Computed values

optB88-vdW gives Hg2NbVO6 [P1, #1] an average volume per atom of 14.7 Å3/atom.

DFT-r2SCAN gives Zr5Ge3Te [Pc, #7] (no spin) an average volume per atom of 20.4 Å3/atom.

r2SCAN+U+rVV10 gives CuTaO4 [Imma, #74] an average volume per atom of 10.3 Å3/atom.

DFT-r2SCAN gives Sc26Zn27 [Pm-3m, #221] (no spin) an average volume per atom of 18.7 Å3/atom.

DFT-r2SCAN gives Pr4Th3Ni3 [P63mc, #186] an average volume per atom of 26.8 Å3/atom.

r2SCAN+rVV10 gives Ag7Bi8As9 [Pm, #6] an average volume per atom of 24.4 Å3/atom.

DFT-r2SCAN predicts that Ta3Mo2Bi2 [P4/mmm, #123] has an average volume per atom of 21.9 Å3/atom.

HSEsol gives barium aluminum tantalate [Fm-3m, #225] an average volume per atom of 12.3 Å3/atom.